Calculated properties

## amorphous SiO2 surface with OH at an areal density of 4.1 nm⁻², adsorbed product of the step OH* + CF3COOH → O2CCF3* + H2O, coverage 0.69 per nm²
r²SCAN on r²SCAN+rVV10 geometries results
remark: one small patch, and a learned potential made the glass; the surface is metastable, as it has a lower form; the product may have lower forms
ΔE_vac (adsorbate-covered minus adsorbate-free surface): 0.43 eV

## Si(100)-(2×1) with the dangling bond of every dimer atom saturated by one Cl, reacted NF3 (split into N (on Si) and 3 × F (on Si)), coverage 0.85 per nm²
r²SCAN on r²SCAN+rVV10 geometries results
remark: other products may be lower
ΔE_vac (adsorbate-covered minus adsorbate-free surface): 0.09 eV

## hydroxylated monoclinic HfO2 (-111) facet with 2.3 terminal OH and 2.3 μ-OH groups per nm², intact adsorbed tBuCOOH, coverage 0.76 per nm²
r²SCAN on r²SCAN+rVV10 geometries results
remark: at best metastable, as a reacted form is lower
ΔE_vac (adsorbate-covered minus adsorbate-free surface): -0.40 eV

## α-Al2O3 (0001) (hydroxylated, bridging OH: 15.3 nm⁻²), adsorbed product of the step O-MoF5* + H2O → O-MoF4(OH)* + HF (earlier: MoF6 binds at O-H and loses F as HF), coverage 0.73 per nm²
r²SCAN on r²SCAN+rVV10 geometries results
remark: the product may have lower forms
ΔE_vac (adsorbate-covered minus adsorbate-free surface): 1.12 eV

## bare β-Si3N4 (0001) surface, reacted MeOH (split into CH3O (on Si) and H (on N)), coverage 0.67 per nm²
r²SCAN on r²SCAN+rVV10 geometries results
remark: the surface is metastable, as it has a lower form; other products may be lower
ΔE_vac (adsorbate-covered minus adsorbate-free surface): -0.27 eV

## bare m-ZrO2(-111) surface, intact adsorbed Hf(NEtMe)4, coverage 0.75 per nm²
r²SCAN on r²SCAN+rVV10 geometries results
ΔE_vac (adsorbate-covered minus adsorbate-free surface): -0.51 eV

## amorphous InGaZnO4 with 6.9 OH per nm², adsorbed product of the step O-H* + O-SiMe2(NMe2)* → (O)2SiMe2* + HNMe2 (earlier: SiMe2(NMe2)2 binds at O-H and loses NMe2 as HNMe2), coverage 0.86 per nm²
r²SCAN on r²SCAN+rVV10 geometries results
remark: one small patch, and a learned potential made the glass; the surface is metastable, as it has a lower form; the product may have lower forms
ΔE_vac (adsorbate-covered minus adsorbate-free surface): 0.09 eV